First-principles data

[r2SCAN+rVV10 on rev-vdW-DF2 geometries] clean Ni(111), ordered monolayer of the carboxylic acid C13H26O2 (R-COOH → RCOO* + ½ H2, R = dodecyl), 4.81 molecules per nm², 1 per cell (remark: this kind of calculation missed its lab check; such changes were mostly too negative): change in work function after coating (Δφ) = -1.41 eV
[rev-vdW-DF2] clean Cu(100), ordered monolayer of the carboxylic acid C7HF5O2 (R-COOH → RCOO* + ½ H2, R = pentafluorophenyl), 2.63 molecules per nm², 1 per cell (remark: this kind of calculation missed its lab check; such changes were mostly too negative): change in work function after coating (Δφ) = 0.06 eV
[optB88-vdW on rev-vdW-DF2 geometries] bare tetragonal SrTiO3(001), SrO-ended, ordered monolayer of the sulfonic acid C8H18O3S (R-SO3H → RSO3* + H*, R = octyl, H* on a surface anion), 2.2 molecules per nm², 2 per cell (remark: this kind of calculation missed its lab check; such changes were mostly too negative): coating-induced work function change Δφ from the vacuum level shift under flat-band conditions = 1.25 eV
[BEEF-vdW on rev-vdW-DF2 geometries] clean Al(111), ordered monolayer of the thiol C2H6S (R-SH → RS* + ½ H2, R = ethyl), 4.15 molecules per nm², 2 per cell (remark: this kind of calculation missed its lab check; such changes were mostly too negative; a thicker slab binds a little more weakly): change in work function after coating (Δφ) = -0.85 eV
[optB88-vdW on rev-vdW-DF2 geometries] clean Re(0001), ordered monolayer of the carboxylic acid C13H26O2 (R-COOH → RCOO* + ½ H2, R = dodecyl), 3.81 molecules per nm², 1 per cell (remark: this kind of calculation missed its lab check; such changes were mostly too negative; noisy by about 0.05 eV): change in work function after coating (Δφ) = -1.60 eV
[r2SCAN+rVV10 on rev-vdW-DF2 geometries] unpassivated (10-10) face of wurtzite ZnO, ordered monolayer of the carboxylic acid C13H23F3O2 (R-COOH → RCOO* + H*, R = 12,12,12-trifluorododecyl, H* on a surface anion), 2.39 molecules per nm², 2 per cell (remark: this kind of calculation missed its lab check; such changes were mostly too negative): coating-induced work function change Δφ from the vacuum level shift under flat-band conditions = -0.63 eV
[BEEF-vdW on rev-vdW-DF2 geometries] clean rutile TiO2 (110) surface, ordered monolayer of the amine C18H39N (R-NH2 → RNH2*, R = octadecyl), 5.23 molecules per nm², 2 per cell (remark: this kind of calculation missed its lab check; sensitive to the slab's thickness; such changes were mostly too negative; not every molecule is bonded to the surface): coating-induced work function change Δφ from the vacuum level shift under flat-band conditions = -1.62 eV
[r2SCAN+rVV10 on rev-vdW-DF2 geometries] α-quartz SiO2(0001) surface with a geminal silanol density of 9.7 nm⁻², ordered monolayer of the silanetriol C7H10O3Si (O-H* + R-Si(OH)3 → O-Si(OH)2R* + H2O, R = benzyl), 4.87 molecules per nm², 2 per cell (remark: this kind of calculation missed its lab check; such changes were mostly too negative; the silanes aren't cross-linked; includes a rearrangement of the surface): coating-induced work function change Δφ from the vacuum level shift under flat-band conditions = -0.36 eV
[rev-vdW-DF2] clean Rh(111), ordered monolayer of the phosphonic acid C11H26NO3P (R-PO(OH)2 → RPO3H* + ½ H2, R = 11-aminoundecyl), 4.6 molecules per nm², 2 per cell (remark: this kind of calculation missed its lab check; such changes were mostly too negative): change in work function after coating (Δφ) = -1.63 eV
[BEEF-vdW on rev-vdW-DF2 geometries] bare CoSi2(111), ending in a Si-Co-Si trilayer, ordered monolayer of the amine C8H19N (R-NH2 → RNH2*, R = octyl), 3.28 molecules per nm², 2 per cell (remark: this kind of calculation missed its lab check; such changes were mostly too negative): change in work function after coating (Δφ) = -2.81 eV
[rev-vdW-DF2] clean Ir(111), ordered monolayer of the phosphonic acid C12H24F3O3P (R-PO(OH)2 → RPO3H* + ½ H2, R = 12,12,12-trifluorododecyl), 4.49 molecules per nm², 2 per cell (remark: this kind of calculation missed its lab check; such changes were mostly too negative): change in work function after coating (Δφ) = -0.37 eV
[rev-vdW-DF2] (0001) face of 4H-SiC fully covered with OH, one on each surface Si atom, ordered monolayer of the silanetriol C6H7F9O3Si (O-H* + R-Si(OH)3 → O-Si(OH)2R* + H2O, R = 1H,1H,2H,2H-perfluorohexyl), 2.44 molecules per nm², 1 per cell (remark: this kind of calculation missed its lab check; on the hexagonally stacked one of this polytype's two terraces; such changes were mostly too negative; the silanes aren't cross-linked; the uncoated slab has two close forms, which differ in work function): coating-induced work function change Δφ from the vacuum level shift under flat-band conditions = 1.66 eV
[r2SCAN+rVV10 on rev-vdW-DF2 geometries] β-Ga2O3, clean (010) surface, ordered monolayer of the sulfonic acid C10H5F17O3S (R-SO3H → RSO3* + H*, R = 1H,1H,2H,2H-perfluorodecyl, H* on a surface anion), 2.91 molecules per nm², 2 per cell (remark: this kind of calculation missed its lab check; such changes were mostly too negative): coating-induced work function change Δφ from the vacuum level shift under flat-band conditions = 0.73 eV
[BEEF-vdW on rev-vdW-DF2 geometries] bare monoclinic ZrO2(001), ordered monolayer of the sulfonic acid C18H38O3S (R-SO3H → RSO3* + H*, R = octadecyl, H* on a surface anion), 2.48 molecules per nm², 2 per cell (remark: this kind of calculation missed its lab check; such changes were mostly too negative; the surface may rebuild to a lower form; includes a rearrangement of the surface): coating-induced work function change Δφ from the vacuum level shift under flat-band conditions = -0.95 eV